First-principles data

Ba2In5Ge3 (No. 115); DFT (r2SCAN); R(450 nm) 61 %; R(550 nm) 62 %; R(633 nm) 61 %; R(650 nm) 62 %
Ba3Pb2PaO9 (P-3m1); DFT (r2SCAN); R(450 nm) 22 %; R(550 nm) 17 %; R(633 nm) 15 %; R(650 nm) 14 %
γ-brass Rh2Zn11; DFT (r2SCAN); R(450 nm) 57 %; R(550 nm) 56 %; R(633 nm) 59 %; R(650 nm) 59 %
FeCu4ZnAl2 (No. 123); DFT (r2SCAN); R(450 nm) 54 %; R(550 nm) 49 %; R(633 nm) 51 %; R(650 nm) 52 %
In14SnBi (No. 123); DFT (r2SCAN); R(450 nm) 87 %; R(550 nm) 87 %; R(633 nm) 87 %; R(650 nm) 87 %
Sc6RuBi2 (No. 189); DFT (r2SCAN); R(450 nm) 45 %; R(550 nm) 38 %; R(633 nm) 38 %; R(650 nm) 39 %
Y3Se4 (No. 139); r2SCAN+rVV10; R(450 nm) 24 %; R(550 nm) 19 %; R(633 nm) 15 %; R(650 nm) 14 %
La4In5 (No. 193); DFT (r2SCAN); R(450 nm) 55 %; R(550 nm) 64 %; R(633 nm) 65 %; R(650 nm) 65 %
La2IrPd3Al4 (No. 115); DFT (r2SCAN); R(450 nm) 47 %; R(550 nm) 61 %; R(633 nm) 58 %; R(650 nm) 58 %
InSn4S5 (No. 87); DFT (r2SCAN); R(450 nm) 51 %; R(550 nm) 50 %; R(633 nm) 49 %; R(650 nm) 48 %
Ga3Al8 (C2/m); DFT (r2SCAN); R(450 nm) 92 %; R(550 nm) 91 %; R(633 nm) 90 %; R(650 nm) 90 %
Y4CuGe8 (No. 25); DFT (r2SCAN); R(450 nm) 50 %; R(550 nm) 52 %; R(633 nm) 55 %; R(650 nm) 55 %